Calculated properties

Ta₃Rh (Pm-3n) | PBEsol | D_calc 16.07 g/cm^3 | decomposition energy ΔE_d (compound minus competing phases) -41 meV atom⁻¹ | electronic density of states at the Fermi level N(E_F) 0.44 per eV per atom
Ge₁₆O (C2), no spin | r2SCAN | D_calc 5.18 g/cm^3 | cohesion energy 3.90 eV/atom
defect chalcopyrite zinc gallium telluride | r²SCAN+rVV10 | D_calc 5.62 g/cm^3 | decomposition energy ΔE_d (compound minus competing phases) -17 meV atom⁻¹ | cohesion energy 2.96 eV/atom [observed: density 5.67 g/cm³ (defect chalcopyrite, structure uncertain)]
Cu₃InTe₄ (P-4m2) | r²SCAN+rVV10 | D_calc 6.26 g/cm^3 | decomposition energy ΔE_d (compound minus competing phases) 36 meV atom⁻¹ | cohesion energy 3.30 eV/atom | electronic density of states at the Fermi level N(E_F) 0.44 per eV per atom